formula & system & functional & remark & most stable charge state for E_F at the valence band maximum of orthorhombic Hf₀.₅Zr₀.₅O₂ [e] & most stable charge state for E_F at the conduction band minimum of orthorhombic Hf₀.₅Zr₀.₅O₂ [e] \\
\hline
O interstitial near the o-Hf₀.₅Zr₀.₅O₂(100)/a-SiO₂ interface & 0.5 Å into amorphous SiO₂ from interface 2, bonded to 1 O + 1 Zr at charge 0 and to 1 Hf + 1 Si + 1 Zr at charge -2 & TASK & one site in one model; shallow levels aren't counted & 0.00 & -2 \\